pyrochlore Pb2Nb2O7: theory against experiment

### Lattice constant a
| source | value | notes |
|---|---|---|
| GGA-PBE | 10.81 Å | calculated |
| measured | 10.508 Å | cubic pyrochlore |